Calculated properties

Calculations on Mo4S2TeSe5 (space group Pm) with HSE06 (remark: doubtful: it includes the strain energy of another functional's geometry) yield an E_mix (ref. Mo2STe3 and Mo2SSe3, both Pmn21) of 7.412 meV per atom.
With SCAN+rVV10, we obtain for Mo4 S2 Se3 Te3 (space group Pm, #6) an E_mix (ref. Mo2STe3 and Mo2SSe3, both Pmn21) of 13.36 meV per atom.